Calculated properties

Re<sub>2</sub>Sc<sub>2</sub>C<sub>3</sub> [C2/m] | r²SCAN+rVV10, from the Fermi surface | average Drude plasma frequency: 3.36 eV
Na2Tl2OBr2 [I4/mmm] | r²SCAN, of the electrons alone, at long wavelengths | refractive index anisotropy (Δn): 0.053 | refractive index: 2.039
AlTe [P6<sub>3</sub>/mmc] | vdW-DF3-opt2 | ρ: 4.13 g/cm3 | E<sub>compound</sub> − E<sub>competing</sub> phases: -11 meV/atom
Ga<sub>2</sub>Cu<sub>2</sub>Te<sub>3</sub>S [Fmm2] | HSE | theoretical bandgap energy: 0.65 eV
zircon-type VYO<sub>4</sub> | r²SCAN | E<sub>form</sub>: -3.30 eV atom⁻¹
Sn<sub>3</sub>Co<sub>2</sub>Te<sub>3</sub> [R-3], temperature: 300 | Boltzmann equation in PET-MAD, on a structure that the potential relaxed and DFT didn't | directionally averaged lattice contribution to the thermal conductivity at 300 K (MLFF + BTE): 6.34 W/mK | phonon thermal conductivity in the direction of highest conductivity at 300 K from Boltzmann transport calculations with an ML potential: 6.67 W/mK | Boltzmann-transport lattice thermal conductivity κ<sub>l</sub> along the poorest-conducting direction at 300 K from a machine-learned force field: 6.17 W/mK | κ<sub>ph</sub> anisotropy ratio (max/min, 300 K, MLFF + BTE): 1.08 | isotropic average of κ<sub>l</sub> at 300 K in the absence of isotopic disorder (MLFF-based Boltzmann transport calculation): 6.55 W/mK | average phonon broadening relative to mode frequency at 300 K from the BTE with a machine-learning force field: 0.5 % [expt.: CoSn1.5Te1.5 (alloy, skutterudite): thermal conductivity 2.8 W/(m K) (298 K, approximate, extrapolated to room temperature)]
Pt<sub>4</sub>Mg<sub>2</sub>Si [I4/mmm] | r²SCAN | r2SCAN electron-phonon resistivity at 300 K in the lowest-resistivity direction: 5.40 μΩ-cm | ratio of the largest to the smallest principal resistivity calculated with r2SCAN: 1.13 | Ziman resistivity ρ<sub>e</sub>-ph at T = 77 K (r²SCAN): 1.06 μΩ-cm | temperature coefficient of the phonon-limited resistivity at 300 K in r2SCAN: 0.36 % per K | Drude momentum relaxation time at T = 300 K calculated with r²SCAN: 19.0 fs | intraband plasma energy at the r2SCAN level: 6.63 eV
α-BiBr [C2/m] | r²SCAN+rVV10 | E<sub>form</sub>: -0.53 eV atom⁻¹